{"compound": "perovskite SrTiO3 with 1 Al for Ti and 1 Ta for Ti in 4 formula units", "system": "lowest arrangement found, stress-free, space group P4/m", "method": "r2SCAN+rVV10", "remark": "not checked against measurements", "share of O in the valence band edge": 0.97, "share of Ti in the conduction band edge": 0.67, "share of Ta in the conduction band edge": 0.29}
{"compound": "perovskite (CaTiO3)_8 containing 1 Ti-site Nb and 1 O-site N", "system": "minimum-energy configuration among those examined, symmetry P1, at zero applied stress", "method": "r2SCAN+rVV10", "remark": "not checked against measurements", "share of O in the valence band edge": 0.49, "share of N in the valence band edge": 0.35, "share of Nb in the valence band edge": 0.10, "share of Ti in the valence band edge": 0.05, "share of Ti in the conduction band edge": 0.87, "share of Nb in the conduction band edge": 0.06}